DFT results

the dissociation of BCl3 into BCl2 and Cl in the gas phase was studied in r²SCAN-D4//ωB97X-D3(BJ) (remark: not checked against measurements), where its bond dissociation energy at 0 K equals 4.94 eV.

the second transition state in the aqueous oxidation of the Si-Si bond of SiH2(OH)-SiF3 (a cluster model of silicon) by HO2⁻ (3 further explicit waters, etchant at 1 mol/L, multistep oxidation; at this point: Si-O forms, Si-Si breaks, O-O breaks and 3 H transfers) was studied in ωB97M-V/SMD//B3LYP-D4, where its Si-Si Wiberg bond order (bond to the leaving group) equals 0.63, its intrinsic atomic orbital charge on the central Si equals 0.77 e, its intrinsic atomic orbital charge on the leaving Si equals 1.73 e and its Si-O Wiberg bond order (forming bond) equals 0.18.

Within r²SCAN ΔSCF on r²SCAN+rVV10 geometries, a C atom (bonded to 3 H and N; one of 2 alike) of intact adsorbed 1,3-dimethylimidazol-2-ylidene on 0.5 ML O(3-fold hollow)/Mo(110)-(2×1) (at a coverage of 0.89/nm²) (remark: not checked against measurements) is found to have a core-level C 1s binding-energy shift (relative to C bonded to 3 H and N in gaseous IMe, after adding the adsorbate-free surface's work function) of -0.47 eV, an initial-state part of the C 1s shift (relative to C bonded to 3 H and N in gaseous IMe, after adding the adsorbate-free surface's work function) of 1.67 eV and a final-state (screening) part of the C 1s shift (relative to C bonded to 3 H and N in gaseous IMe, after adding the adsorbate-free surface's work function) of -2.14 eV.

Within r2SCAN meta-GGA, an O atom (bonded to 2 Ga and 1 Zn; 3.37 Å from the defect) at an O vacancy (charge 0; the missing O was bonded to 1 In, 1 Ga and 1 Zn; nearest metals Ga at 1.5 Å, Zn at 1.7 Å, In at 2.1 Å, Ga at 2.8 Å and Ga at 3.3 Å) in low-density amorphous structure of InGaZnO4 at 5.53 grams per cubic centimetre (remark: such values missed their lab check; a learned potential made the glass) is found to have a quadrupole coupling C_Q of ¹⁷O of -4.68 MHz and a field-gradient asymmetry η of 0.83.

Within rev-vdW-DF2//r²SCAN+rVV10, the etch step (*O)3Zr(OH) + HF(g) → (*O)3ZrF + H2O(g) (HF replacing OH; Zr in place of the reacting Si atom) on α-cristobalite SiO2(101) slab terminated by 4.9 single Si–OH groups per nm² of surface (1.63 nm² slab model) (remark: r2SCAN+rVV10 missed its lab check on barriers; a barrierless path may exist; a higher saddle may lie on the way; the saddle covers only a later part of the step; the saddle covers only part of the step) is found to have a reverse barrier (from the adsorbed products) of 0.06 eV.

Within r2SCAN meta-GGA, the nickel interstitial in zinc blende AlP (space group F-43m, #216) (remark: a lower state may be missing) is found to have a unpaired electrons (charge +2) of 2, a unpaired electrons (charge +1) of 1, a unpaired electrons (charge 0) of 0.0, a local moment on the Ni atom (charge +2, in its PAW sphere) of 1.01 μB and a local moment on the Ni atom (charge +1, in its PAW sphere) of 0.64 μB.

Within DFT (PBEsol), Ti at the Σ5 (210)[001] symmetric tilt grain boundary in fcc Cu (one solute atom per 0.86 nm²) (remark: only its sign in r2SCAN was checked against measurements) is found to have a Rice-Wang change in the work of separation per solute atom (negative if embrittling) (solute at its most stable site on either fracture surface) of 0.08 eV.

the gas-phase oxidative addition Ir(Me-amd)(CO)2 + H2 → IrH2(Me-amd)(CO)2 (Me-amd: N,N'-dimethylacetamidinate) was studied in transition-state theory with Eckart tunneling on r²SCAN-D4//ωB97X-D3(BJ) (remark: the same calculation in ωB97M-V missed its lab check on rates; may be far slower at low pressure), where its log10 of the rate constant in cm³ molecule⁻¹ s⁻¹ (100 °C, high-pressure limit) equals -22.9, its log10 of the rate constant in cm³ molecule⁻¹ s⁻¹ (200 °C, high-pressure limit) equals -20.6, its log10 of the rate constant in cm³ molecule⁻¹ s⁻¹ (300 °C, high-pressure limit) equals -19.1 and its log10 of the rate constant in cm³ molecule⁻¹ s⁻¹ (400 °C, high-pressure limit) equals -18.0.

Within ωB97X-D3(BJ), gaseous AlF3(C2H4) (name: (ethylene)trifluoroaluminium) is found to have a zero-point energy of 1.678 eV.

Within optB88-vdW//rev-vdW-DF2, the reaction SiH2F* → SiH2* + F* on Si-terminated hexagonal MoSi2(10-11) (remark: the same calculation in rev-vdW-DF2 missed its lab check; the surface itself rearranges; a pose with a barely broken bond is lower; further bonds break past the saddle) is found to have an activation barrier from the adsorbed reactant of 0.07 eV.

Within TASK, H interstitial near the amorphous SiO2/amorphous InGaZnO4 interface (site in a-InGaZnO4 at 5.3 Å from interface no. 1, bound to 1 O in the +1 state and to 1 Ga in the -1 state) (remark: one site in one model; shallow levels aren't counted) is found to have a stable charge across the gap of amorphous InGaZnO4 of 1 e.

delta′-Al3Li (space group Pm-3m, #221) (after r2SCAN structural relaxation) was studied in LAK, where its ballistic conductance per area (across the (001) plane) equals 0.897 ×10¹⁵ S/m², its ballistic conductance per area (across the (110) plane) equals 0.904 ×10¹⁵ S/m² and its ballistic conductance per area (across the (111) plane) equals 0.880 ×10¹⁵ S/m².

One Xe atom in Si32P4O74 supercell representing PSG with Si/P = 8 (in the ring of 11 Si, 1 P and 12 O forming one cell's limiting constriction, whose centre lies 2.09 Å from the nearest atom of the undistorted network, shortest contact 2.76 Å for Xe···O) was studied in transition-state theory on r²SCAN+rVV10 (remark: not checked against measurements; the glass is a bond-switching model; uncertain by an order of magnitude or more; a real film may be far more permeable), where its log10 of the permeability in mol/(m s Pa) (that cell's, dilute gas, 25 °C) equals -48.6, its log10 of the permeability in mol/(m s Pa) (that cell's, dilute gas, 200 °C) equals -36.0, its log10 of the permeability in mol/(m s Pa) (that cell's, dilute gas, 400 °C) equals -29.6 and its log10 of the permeability in mol/(m s Pa) (that cell's, dilute gas, 900 °C) equals -23.0.

Within HSE06-D3(BJ)//r²SCAN+rVV10, the reaction [C6H13S]* + MoCl5 → Cl* + [C6H13S]MoCl4 at a full inhibitor layer of hexanethiol (bound by HexSH + OH* → C6H13S* + H2O; 4.5 per nm²), less one molecule per cell, on amorphous Al2O3 with 7.2×10¹⁴ OH/cm² (slab cell with a surface area of 1.11 nm²) (remark: not checked against measurements; a higher saddle may lie on the way; from a constrained structure, not a true saddle; one patch of a glass that a learned potential made; the products lie above the transition state; the slab has a lower form; the top may be a constrained point on the way into the layer) is found to have a transition-state energy (relative to the separated reactants) of -0.82 eV.

O migration by the interstitial mechanism in Pd (space group Fm-3m) (under 1 bar each of H2O and H2, as if the solution stayed dilute and no compound formed) was studied in RPBE + harmonic transition-state theory on rescaled r²SCAN geometries and vibrations (remark: the same calculation in r2SCAN missed its lab check on diffusivities; run without spin, though r2SCAN would give the crystal moments), where its log10 of the permeability in atoms/(m s) (100 °C) equals -31.1, its log10 of the permeability in atoms/(m s) (400 °C) equals -8.0 and its log10 of the permeability in atoms/(m s) (800 °C) equals 2.8.

Within ωB97M-V/SMD//B3LYP-D4, the intermediate in the aqueous cleavage of the Ge-O bond of Ge(OH)3-OSi(OH)3 (a cluster model of SiGe's oxide) by OH⁻ (3 further explicit waters, etchant at 1 mol/L, associative path; at this point: adduct) is found to have a Ge-O Wiberg bond order (bond to the leaving group) of 0.52, an intrinsic atomic orbital charge on the central Ge of 1.72 e and an intrinsic atomic orbital charge on the leaving O of -1.00 e.

the aqueous species Cu(C2H4NO2)2⁻ (distorted T-shaped, singlet, ligand bound by 2 amine N and 1 carboxyl O; ligand, in any protonation state: glycinate) was studied in ωB97M-V/SMD//B3LYP-D4 with no outer waters, where its HOMO energy equals -8.235 eV, its LUMO energy (may be a diffuse state) equals 0.893 eV, its continuum solvation energy equals -398.1 kJ/mol and its dipole moment (about the center of mass) equals 22.19 D.

the conversion of an adsorbed C6 ring into an adsorbed C6 chain on the Si termination of Mo3Si(110) (chain-C6: a chain of bare carbon atoms, ring-C6: a ring of bare carbon atoms) was studied in r²SCAN+rVV10//rev-vdW-DF2 (remark: not checked against measurements), where its reaction energy (each species adsorbed separately) equals -1.03 eV.

the reaction Ru(acac)2(CO)2(g) + 2 O3(g) → Ru(s) + 12 CO(g) + 7 H2(g) (acac: acetylacetonate) was studied in CCSD(T) with measured sublimation enthalpies, where its reaction enthalpy at 298 K equals -5.80 eV.

Within PBEsol on HSE06 geometries, the gold interstitial in monoclinic HfO2 (space group P2_1/c, #14) (charge +2, spin 1/2, about Ci symmetry, nucleus: Hf with 7 O at 2.02 to 2.26 Å and 1 Au at 2.61 Å, 2.61 Å from the atom with the most spin, mean of 2 alike) (remark: hardly checked against measurements for such a metal; this charge is never the stable one; the isotropic part lacks core polarization) is found to have an isotropic ¹⁷⁷Hf hyperfine coupling a of -6.42 MHz and an axial ¹⁷⁷Hf hyperfine coupling b (A∥ = a + 2b) of -0.31 MHz.

Within r2SCAN meta-GGA, B substituting for Si at the coincidence interface of C54 TiSi2(001) with Ta-terminated WC-type TaN(0001) (one solute atom per 1.38 nm², matched at 7:19 surface cells, rotated by 4.2°, TaN strained by -1.2% and -1.8%, with a the shortest axis and c the longest) (remark: this method missed its lab check; an idealized interface, with no sites tried inside the TaN; the host has moments that may be an artifact; the conductor would break within itself first) is found to have a Rice-Wang change in the work of separation per solute atom (negative if embrittling) (solute on the TiSi2 fracture surface) of -0.71 eV and a change in the work of separation per area (solute on the TiSi2 fracture surface) of -0.08 J/m².

I41/amd TiO2 (anatase) as a freestanding (001) slab 3 cation layers thick (clean surface) was studied in HSE06 on r²SCAN+rVV10 geometries (remark: this method missed its lab check; the k-mesh can miss a band edge), where its ionisation energy (from the bulk band edge, mean of both faces) equals 7.99 eV.

Within ωB97M-V//ωB97X-D3(BJ), the gas-phase dissociative ionization e⁻ + CH2FCHF → CH2FCH⁺ (rearranged) + F + 2 e⁻ (parent molecule: 1,2-difluoroethyl radical) (remark: not checked against measurements) is found to have a thermochemical threshold energy at 0 K of 12.06 eV.

Within r2SCAN meta-GGA, an O atom (bonded to 1 Ga and 3 Zn; 3.76 Å from the defect) at an O vacancy (charge +2; the missing O was bonded to 1 In and 3 Zn; nearest metals In at 1.6 Å, Zn at 2.5 Å, Zn at 2.5 Å, Zn at 2.7 Å and Ga at 3.0 Å) in amorphous indium gallium zinc oxide with an atomic ratio of In:Ga:Zn = 1:1:4 (remark: such values missed their lab check; a learned potential made the glass) is found to have a quadrupole coupling C_Q of ¹⁷O of -2.70 MHz and a field-gradient asymmetry η of 0.68.

Within ωB97M-V/C-PCM//B3LYP-D4, aqueous Si-Ge scission with HF2⁻ as the etching species (Si(SiH3)2(OH)-GeH3 cluster for SiGe) (microsolvated by 3 extra waters, 1 mol/L etchant, associative route) (remark: this method missed its lab check; rough, as its top isn't a saddle; ωB97M-V's barriers for Ge and SiGe are far above those from measured etch rates) is found to have a Gibbs energy barrier at 25 °C (largest rise from the reactants or any minimum reached first) of 60.6 kJ/mol and a log10 of the Eyring rate per bond in s⁻¹ (25 °C, 1 mol/L of etchant) of 2.2.

Within ωB97X-D3(BJ), the transition state of the gas-phase ligand exchange Ir(EtCp)(chd) + AlCl3 → Ir(chd)Cl + Al(EtCp)Cl2 (singlet path, step 1 of 2; chd: 1,3-cyclohexadiene) is found to have a Ir-C distance (bond that the reaction breaks) of 2.16 Å, a Ir-C Mayer bond order (bond that the reaction breaks) of 1.43, a Al-Cl distance (bond that the reaction breaks) of 2.16 Å, a Al-Cl Mayer bond order (bond that the reaction breaks) of 0.95, a Ir-Cl distance (bond that the reaction forms) of 2.87 Å and a Ir-Cl Mayer bond order (bond that the reaction forms) of 0.19.

The reaction Al(acac)2* + F* → Al vacancy + AlF(acac)2(g) at a top Al atom (originally bonded to 5 F) on amorphous-phase AlF3 (A = 1.39 nm² per surface cell) was studied in rev-vdW-DF2//r²SCAN+rVV10 (remark: not checked against measurements; crowded by its periodic images; one site of one small amorphous model), where its desorption energy of the etch product equals 3.69 eV.

A Zn atom (bonded to 4 O; 3.65 Å from the defect) (the higher in coupling of 2 such) at an O vacancy holding two H (charge +2; as one H on metal and a hydroxyl; the missing O was bonded to 2 Ga and 2 Zn; nearest metals Ga at 1.8 Å, Zn at 2.6 Å, Zn at 2.9 Å, Ga at 3.0 Å and Zn at 3.1 Å) in amorphous Ga-Zn-O with Ga:Zn = 1:1 was studied in r2SCAN meta-GGA (remark: such values missed their lab check; a learned potential made the glass), where its quadrupole coupling C_Q of ⁶⁷Zn equals -10.6 MHz and its field-gradient asymmetry η equals 0.41.

C40 VSi2(0001) with a flat, clean surface (primitive surface mesh) was studied in r2SCAN meta-GGA (remark: not checked against measurements; a lower electronic state was found but not used), where its fraction of electrons reflected into another band equals 0.07.

the gas-phase reaction WO2(OtBu)2 → WO2(OtBu) + OtBu was studied in ωB97M(2)//PBE0-D3(BJ) (remark: not checked against measurements), where its bond dissociation enthalpy at 298 K equals 466.0 kJ/mol.

Within r2SCAN meta-GGA, ZrO2:Al,F (P21/c monoclinic) with 6.25% cation-site Al and 3.12% anion-site F (0 GPa, Zr30Al2O62F2 quasirandom supercell, single configuration) (remark: not checked against measurements) is found to have a calculated band gap (counting any defect levels) of 4.20 eV.

Within r²SCAN on r²SCAN+rVV10 geometries, the reaction Si-N + NH3 → Si-NH2 + H-N of one molecule with one Si-N bond in amorphous phase of Hf2Si2O5N2 (for one typical Si–N bond of length 1.69 Å, Si bound to 2 O and 2 N, departing N bound to 3 Si, Si–N–Si angles of 120° and 151° to this bond) (remark: barely checked against measurements; a learned potential made the glass; other bonds change too; probably about 0.2 eV too low, to judge by coupled cluster on molecules; the search is unsure in glasses with a metal; includes the molecule's move from another atom, where it may react more easily; the attacked bond doesn't fully break) is found to have an activation barrier (from the molecule's lowest state beside the bond) of 3.88 eV.